Formula	Symmetry	Case	Functional	Remark	Result
gas-phase reaction V(NEtMe)4 → VH(NEtMe)3 + MeN=CHMe	-	-	PBE0-D3(BJ)	not checked against measurements	reaction enthalpy at 298 K 181.6 kJ/mol; reaction entropy at 298 K and 1 bar 184 J/(mol K)
corundum (Al₂O₃)	-	Si-Ge pair (Si_{Al}–Ge_{Al}), charge 0, atom: O with 1 Si at 1.82 Å, 2 Al at 1.84 to 1.89 Å and 1 Ge at 2.37 Å, 1.8 Å from the defect	r²SCAN ΔSCF	such values missed their lab check	core-level O 1s binding-energy shift (relative to the perfect crystal) -0.23 eV; initial-state part of the O 1s shift (relative to the perfect crystal) 0.12 eV; final-state (screening) part of the O 1s shift (relative to the perfect crystal) -0.35 eV
P21/c Hf₀.₇₅Zr₀.₂₅O₂ with 6.25% of the cations replaced by La, charge-balanced by O vacancies at 1.56% site concentration	-	relaxed lattice parameters and positions (zero stress), one Hf₂₃Zr₇La₂O₆₃ SQS, no configurational averaging	DFT-PBEsol	not checked against measurements	mean optical permittivity 5.02
amorphous phase of In-Ga-Zn-O with 1:3:6 cation stoichiometry	-	O atom (bonded to 2 In and 1 Zn; 3.05 Å from the defect) at an O vacancy (charge +2; the missing O was bonded to 2 In, 1 Ga and 1 Zn; nearest metals In at 2.0 Å, Zn at 2.2 Å, Ga at 2.3 Å, In at 2.7 Å and Zn at 3.3 Å)	DFT-r2SCAN	such values missed their lab check; a learned potential made the glass; includes a lasting rearrangement of the glass	quadrupole coupling C_Q of ¹⁷O 3.77 MHz; field-gradient asymmetry η 0.59
adsorbate-free Co(0001)	-	O atom (bonded to H and C) of intact adsorbed HCOOH, surface coverage 1.19 nm⁻²	r²SCAN ΔSCF on r²SCAN+rVV10 geometries	not checked against measurements	core-level O 1s binding-energy shift (relative to O bonded to H and C in gaseous HCOOH, after adding the adsorbate-free surface's work function) -2.41 eV; initial-state part of the O 1s shift (relative to O bonded to H and C in gaseous HCOOH, after adding the adsorbate-free surface's work function) 0.98 eV; final-state (screening) part of the O 1s shift (relative to O bonded to H and C in gaseous HCOOH, after adding the adsorbate-free surface's work function) -3.39 eV
hydroxylated m-ZrO₂(1̄11) with 4.5 bridging OH/nm²	-	reaction O-H* + MoCl5 → O-MoCl4* + HCl at a full inhibitor layer of acetic acid (bound by AcOH + OH* → C2H3O2* + H2O; 4.5 per nm²), less one molecule per cell,, lateral cell area 1.33 nm², under 10 Pa of gas	transition-state theory on r²SCAN+rVV10	not checked against measurements; an unconfirmed saddle; with estimated vibrations	Arrhenius activation energy of the reaction from the adsorbed state (400 °C) 0.55 eV; log10 of the prefactor of the reaction from the adsorbed state in s⁻¹ (400 °C) 13.6; log10 of the rate constant of the reaction from the adsorbed state in s⁻¹ (400 °C) 9.5; log10 of the reverse rate constant in s⁻¹ (400 °C) 5.8; log10 of the reaction probability per collision (400 °C) -1.8
amorphous phase of In-Ga-Zn-O with 3:2:1 cation stoichiometry	-	In atom (bonded to 5 O; 2.47 Å from the defect) at interstitial H (charge +1; as a hydroxyl; nearest metals In at 2.5 Å, In at 2.7 Å, In at 2.7 Å, In at 2.9 Å and Ga at 2.9 Å)	DFT-r2SCAN	such values missed their lab check, which had only other elements; a learned potential made the glass	quadrupole coupling C_Q of ¹¹⁵In -312 MHz; field-gradient asymmetry η 0.20
cubic Au	Fm3̄m, #225	freestanding [100]-oriented nanowire, 1.32 nm in diameter,, 32 atoms/cell, 300 K, I ∥ wire axis	PBEsol + non-self-consistent spin-orbit coupling on rescaled r²SCAN geometries	not checked against measurements	ballistic conductance (Fermi level shifted by -0.2 eV) 9.76 G₀; ballistic conductance (Fermi level shifted by -0.1 eV) 10.8 G₀; ballistic conductance (Fermi level shifted by +0.1 eV) 12.7 G₀; ballistic conductance (Fermi level shifted by +0.2 eV) 10.3 G₀
Sc-doped wurtzite AlN with Sc on 50% of cation sites	-	(0001) film, biaxial strain ε = +2%, one Al₂₄Sc₂₄N₄₈ quasirandom cell, no domain walls	r²SCAN+rVV10	not checked against measurements	piezoelectric constant d33,f of a clamped film (along its normal) 51.47 pm/V
P21/c ZrO₂ with 6.25% of the cations replaced by Sc, charge-balanced by O vacancies at 1.56% site concentration	-	epitaxial constraint: polar phase (111), biaxial strain 0%, orientation of lowest energy for this phase, 1 SQS, Zr₃₀Sc₂O₆₃	r²SCAN+rVV10	not checked against measurements; the monoclinic phase is strongly distorted	energy relative to the polar Pca21 film 41.4 meV per formula unit
Zr(OH)⁻ + F dissociation channel of electron attachment to an isolated ZrF(OH) molecule	-	-	PBE0-D3(BJ)//ωB97X-D3(BJ)	not checked against measurements; a ground state's spin is unsure	thermochemical threshold energy at 0 K 6.11 eV
F on O's site in amorphous In-Ga-Zn oxide (In:Ga:Zn = 1:4:1)	-	at an O site originally bonded to Ga at 1.90 Å, Ga at 1.90 Å, Ga at 1.92 Å, Fermi level at the conduction band minimum, against ½F2 and ½O2	DD-PBE0	a learned potential made the glass; not checked against measurements; one site in one model; may include the glass's own relaxation; includes a lasting rearrangement of the glass	formation energy (charge -1) -0.10 eV